GLLB-SC gives an ultrathin sheet of trigonal BAs (space group P3m1) (2 layers thick) an electron band mass of 0.33 m_0.

HSEsol predicts that the (11-20) rhombohedral B2NP surface (space group R3m) (10.2 Å thick) (remark: doubtful: the step to a band edge, which was taken from another method's bands, may not hold here) has a calculated band gap of 0.7 eV.